gas-phase reaction Ni(C2Me2)(CO)3 → Ni(CO)3 + butyne, C2Me2: 2-butyne, butyne: 2-butyne by PBE0-D3(BJ) => shortest Ni-C distance to the leaving ligand in the reactant 2.150 Å, longest Ni-C distance to the leaving ligand in the reactant 2.174 Å, total Wiberg-Mayer bond order to the leaving ligand 0.35, Bader charge on the leaving ligand in the reactant 0.04 e, electronic dissociation energy to unrelaxed fragments 120 kJ/mol
gas-phase reaction NiCp(allyl) → Ni(allyl) + Cp by PBE0-D3(BJ) => shortest Ni-C distance to the leaving ligand in the reactant 2.065 Å, longest Ni-C distance to the leaving ligand in the reactant 2.161 Å, total Wiberg-Mayer bond order to the leaving ligand 0.86, Bader charge on the leaving ligand in the reactant -0.36 e, electronic dissociation energy to unrelaxed fragments 408 kJ/mol
gas-phase reaction Ni(allyl)2 → Ni(allyl) + allyl by PBE0-D3(BJ) => shortest Ni-C distance to the leaving ligand in the reactant 1.957 Å, longest Ni-C distance to the leaving ligand in the reactant 1.997 Å, total Wiberg-Mayer bond order to the leaving ligand 1.04, Bader charge on the leaving ligand in the reactant -0.27 e, electronic dissociation energy to unrelaxed fragments 378 kJ/mol